| Crystal | System | Method | Remark | Result |
|---|---|---|---|---|
| hydroxylated (-111) surface of monoclinic HfO2 with 2.3 terminal and 2.3 bridging OH groups per nm² | Ta atom (in C12H29N3Ta; bonded to 3 N, and to 2 O of the surface) of the adsorbed product of the step O-H* + Ta(NtBu)(NEt2)3 → O-Ta(NtBu)(NEt2)2* + HNEt2, 0.76 nm⁻² coverage | PBEsol ΔSCF on r²SCAN+rVV10 geometries | its lab check passed, but had no case like this; its calibration, in a metal, may not carry over; the product may have lower forms; less sure for a transition metal in a compound | Ta 4f7/2 binding energy (referenced to the vacuum level of the adsorbate-free surface, calibrated to one measured line) 29.56 eV |
| pristine Ta(110) | surface Ta atom (bonded to 2 H and 10 Ta, and to Si of the adsorbate; 0.2 Å above the adsorbate-free surface's top heavy atom) beside the adsorbed product of the step SiH4 → SiH3* + H*, 0.81 nm⁻² coverage | r²SCAN ΔSCF on r²SCAN+rVV10 geometries | its lab check passed, but had no case like this; the product may have lower forms | binding energy of the Ta 4f7/2 photoemission line (zero at the Fermi level, calibrated using one measured line) 22.17 eV; Ta 4f7/2 chemical shift referenced to the substrate's own Ta 4f7/2 line 0.60 eV; Ta 4f7/2 XPS shift due to initial-state effects, measured from the substrate's own peak 0.61 eV; final-state term of ΔEB(Ta 4f7/2) relative to the substrate peak -0.01 eV |
| pristine Al(111) | Ta atom (in Cl4Ta; bonded to 4 Cl, and to 4 Al of the surface) of the adsorbed product of the step TaCl5 → TaCl4* + Cl*, 0.91 nm⁻² coverage | PBEsol ΔSCF on r²SCAN+rVV10 geometries | its lab check passed, but had no case like this; its calibration, in a metal, may not carry over; the product may have lower forms; less sure for a transition metal in a compound | binding energy of the Ta 4f7/2 photoemission line (zero at the Fermi level, calibrated using one measured line) 23.61 eV |
| bare θ-TaN(0001), ending in Ta | surface Ta atom (bonded to 3 N, and to O and C of the adsorbate; level with the adsorbate-free surface's top heavy atom; Ta-N 2.22 to 2.27 Å, Ta-adsorbate O 2.09 Å, Ta-adsorbate C 2.36 Å) beside reacted acetic acid (split into C2H3O (on Ta), O (on Ta) and H (on Ta)), 1.12 nm⁻² coverage | RPBE ΔSCF on r²SCAN+rVV10 geometries | its lab check passed, but had no case like this; the surface is metastable, as it has a lower form; its calibration, in a metal, may not carry over; other products may be lower | binding energy of the Ta 4f7/2 photoemission line (zero at the Fermi level, calibrated using one measured line) 23.22 eV |